First-principles data

| Crystal | Space group | Method | Density [g/cc] | Signed distance to the hull of all other phases (positive above) [meV atom⁻¹] | Cohesive energy (E_coh) [eV per atom] |
|---|---|---|---|---|---|
| orthorhombic sodium beryllium oxide Na2BeO2 | Ibam, orthorhombic | r2SCAN | 2.85 | -13 | 4.40 |